Calculated properties

1. triclinic Pd8Ni3Pt (P1, no. 1): EAM (force field) (remark: doubtful: the cell and its end members may not have kept one structure) alloy formation enthalpy from the C2/m parent compounds Pd2Ni and Pd2Pt -2.273 meV per atom